Calculated properties

With MS2, we obtain for cubic Cu3Ga intermetallic (Pm-3m) an average DOS within approximately ±0.4 eV of the Fermi level of 0.294 states/eV per atom.
With HSEsol, we obtain for orthorhombic Rh3Pd3Zn3InGa2 (Cmm2) (at 4 GPa) an atomic volume of 13.6 Å^3/atom.
With PET-OMAD-S (machine-learned potential), we obtain for orthorhombic ordered ScSi0.5Ge0.5 (Amm2) an atomic volume of 18.1 Å^3/atom.
Calculations on rhombohedral Ti2SnC (titanium tin carbide) (R3m) (on the lattice of Ti2GaC) with PBEsol yield a lowest optical phonon frequency at Γ (imaginary shown as negative) of 120.3 cm^-1.
Calculations on monoclinic Pb5SnTe6 (lead tin telluride) (C2/m) with HSE06 yield an atomic volume of 34.2 Å^3/atom.
With LDA, we obtain for hexagonal MoTe2 (molybdenum(IV) telluride) (P-6m2) (+2% biaxial strain in the (0001) plane) a ΔE vs. the undeformed cell of 9.316 meV/atom and a direction-averaged in-plane stress σ_ip (positive for tension) of 2.786 GPa.
With MACE-MPA-0 (machine-learned potential), we obtain for cubic Co6In2CN (Fm-3m) a formation energy from the elements of -0.04 eV/atom.
With rev-vdW-DF2, we obtain for monoclinic ordered Nb2CSe0.5S0.5Te (Cm) an average DOS within approximately ±0.4 eV of the Fermi level of 0.277 states/eV per atom.